First-principles data

With DFT-r2SCAN, we obtain for Ba5P [C2/m] a Ba 5d PDOS at E<sub>F</sub> (states/eV/Ba atom) of 0.66 and a P 3p PDOS at E<sub>F</sub> (states/eV/P atom) of 0.14.
Calculations on PbB<sub>5</sub>O<sub>7</sub>F<sub>3</sub> [Cmc2<sub>1</sub>] with DFT-r2SCAN yield a principal EFG component V<sub>zz</sub> at the Pb site of 14.8 ×10²¹ V/m² and an asymmetry parameter η of the Pb EFG tensor of 0.20.
With DFT-r2SCAN, we obtain for delta-Ni<sub>5</sub>Ga<sub>3</sub> an E<sub>f</sub> of -0.4 eV atom⁻¹.
With DFT-r2SCAN, we obtain for Ag<sub>2</sub>PO<sub>3</sub>F [C2/c] a K<sub>0</sub> of 56 GPa.
Calculations on SrLaAu<sub>10</sub> [Pmmm] with DFT-r2SCAN yield a volume of 21 Å³ per atom.
With DFT-r2SCAN, we obtain for Sc3Pd2Zn9 [Immm] a smallest zinc–zinc separation d<sub>min</sub> of 2.41 Å, a closest Pd–Zn contact distance of 2.57 Å, a closest Sc–Zn contact distance of 2.90 Å and a closest Sc–Pd contact distance of 2.94 Å.
With DFT-r2SCAN, we obtain for TaWNi<sub>6</sub> [Pmm2] a real permittivity ε′ at 633 nm of 11 and an imaginary dielectric function ε<sub>2</sub>(633 nm) of 35.
Calculations on CuAsF<sub>6</sub> [Fm-3m] with DFT-r2SCAN yield a colour parameter L* of 63, a CIELAB a* of -20, a CIE b* of 7 and a CIELAB chroma C* of 21.
Calculations on NiRhZnIn [F-43m] with DFT-r2SCAN yield a colour parameter L* of 77, a CIELAB a* of 0.00, a CIE b* of 4 and a CIELAB chroma C* of 4.
With r2SCAN+rVV10, we obtain for Ba<sub>2</sub>Zn<sub>2</sub>As<sub>3</sub> [C2/m] a K<sub>0</sub> of 51 GPa.
With DFT-r2SCAN, we obtain for NaSmS<sub>2</sub> [R-3m] a K<sub>0</sub> of 47 GPa.
Calculations on Gd4Ni13C4 [Cmmm] with DFT-r2SCAN yield a modulus of rigidity of 65.9 GPa, a Young's modulus of 175 GPa, a Poisson ratio of 0.33, a volumetric mass density of 8.87 g/cm3, a bulk modulus of 167 GPa and a universal anisotropy of 0.20.
Calculations on MgInGa<sub>3</sub> [P2<sub>1</sub>/c] with DFT-r2SCAN yield a size of the In NMR quadrupolar coupling C<sub>Q</sub> of 99.9 MHz and a highest nuclear quadrupole resonance frequency of indium of 15.6 MHz.
With DFT-r2SCAN, we obtain for Au<sub>2</sub>Sb [Cmcm] an ε″ (interband, 0.5 eV) of 131, an ε″ (interband, 0.75 eV) of 85, an ε″ (interband, 1 eV) of 54, an ε″ (interband, 1.25 eV) of 42, an ε″ (interband, 1.5 eV) of 36 and an ε″ (interband, 2 eV) of 20.
Calculations on LaRhPtIn [P-6m2] with DFT-r2SCAN yield a real permittivity ε′ at 633 nm of -1.6 and an imaginary dielectric function ε<sub>2</sub>(633 nm) of 17.
Calculations on In2Se [I41/amd] with r2SCAN+rVV10 yield an In 5s orbital occupancy per atom of 1.2, an In 5s-band center vs. E<sub>F</sub> (occupied states) of -4.68 eV, an In 5p orbital occupancy per atom of 1.6, a Se 4p orbital occupancy per atom of 4.5 and a Se 4p-band center vs. E<sub>F</sub> (occupied states) of -3.00 eV.
Calculations on YRhBi [P-62m] with DFT-r2SCAN yield a colour parameter L* of 72, a CIELAB a* of 2, a CIE b* of -4 and a CIELAB chroma C* of 5.
Calculations on Sc<sub>2</sub>Ir<sub>3</sub>Sn<sub>2</sub> [R3m] with DFT-r2SCAN yield a modulus of rigidity of 78.6 GPa, a Young's modulus of 203 GPa, a Poisson ratio of 0.29, a volumetric mass density of 11.7 g/cm3, a bulk modulus of 164 GPa and a universal anisotropy of 0.01.
With DFT-r2SCAN, we obtain for LaMg<sub>7</sub>Al<sub>5</sub> [Imm2] an ε″ (interband, 3 eV) of 10 and an ε″ (interband, 5 eV) of 2.6.
With DFT-r2SCAN, we obtain for Y<sub>4</sub>ScS<sub>7</sub> [Cm] an ε″ (interband, 0.5 eV) of 2.4, an ε″ (interband, 0.75 eV) of 3.6, an ε″ (interband, 1 eV) of 4.7, an ε″ (interband, 1.25 eV) of 3.7, an ε″ (interband, 1.5 eV) of 2.2 and an ε″ (interband, 2 eV) of 0.75.
Calculations on V2FePt2 [C2/m] with DFT-r2SCAN yield an E<sub>f</sub> of -0.4 eV atom⁻¹.
With r2SCAN+rVV10, we obtain for InSiTe3 [C2/m] an effective electron mass at 4° to the a direction of 0.34 m0, an electron effective mass at 4° from c* of 0.57 m0 and an electron effective mass along b of 0.82 m0.
With DFT-r2SCAN, we obtain for ScNiRh<sub>2</sub> [P4/mmm] a modulus of rigidity of 78.5 GPa, a Young's modulus of 206 GPa, a Poisson ratio of 0.31, a volumetric mass density of 9.15 g/cm3, a bulk modulus of 182 GPa and a universal anisotropy of 1.1.
With DFT-r2SCAN, we obtain for MgPd<sub>3</sub> [Pmmn] a width of the hyperbolic frequency range of 0.00 eV and an average interband ε₂ between 800 and 2500 nm of 40.
Calculations on Ba<sub>3</sub>Zn<sub>3</sub>Bi [P6<sub>3</sub>/m] with DFT-r2SCAN yield an ε″ (interband, 0.5 eV) of 12, an ε″ (interband, 0.75 eV) of 23, an ε″ (interband, 1 eV) of 28, an ε″ (interband, 1.25 eV) of 18, an ε″ (interband, 1.5 eV) of 14 and an ε″ (interband, 2 eV) of 13.
Calculations on Y<sub>4</sub>PdSe<sub>2</sub>S [P2/m] with DFT-HSE06 yield a calculated VBM–CBM gap of 0.0 eV.
Calculations on Fe<sub>2</sub>TaS<sub>3</sub> [P2<sub>1</sub>/m] with r2SCAN+rVV10 yield a plasma frequency of 1.19 eV, a Fermi velocity v<sub>F</sub> (rms) of 2.03 ×10⁵ m/s, a bulk resistivity × electron mean free path of 80.6 ×10⁻¹⁶ Ω m², a lowest Drude plasma frequency of 0.47 eV, a largest principal plasma frequency of 1.79 eV and a ρλ product along the best axis of 41.0 ×10⁻¹⁶ Ω m².
With r2SCAN+rVV10, we obtain for La<sub>3</sub>YSb<sub>3</sub> [C2] an avg. Bader charge (La) of 1.29 e, an avg. Bader charge (Y) of 1.57 e and an avg. Bader charge (Sb) of -1.81 e.
With r2SCAN+U, we obtain for Ba<sub>2</sub>NiReO<sub>6</sub> [Fm-3m] a highest nuclear quadrupole resonance frequency of oxygen of 0.947 MHz.
With r2SCAN+rVV10, we obtain for C8H6N2O3S [P212121] a volume of 10 Å³ per atom.
Calculations on YAl<sub>2</sub>N<sub>3</sub> [Cmc2<sub>1</sub>] with DFT-r2SCAN yield an energy spacing of the two uppermost valence bands of 0.02 eV.
Calculations on Sc<sub>2</sub>PdGa<sub>3</sub> [Fmmm] with DFT-r2SCAN yield an E<sub>f</sub> of -0.8 eV atom⁻¹.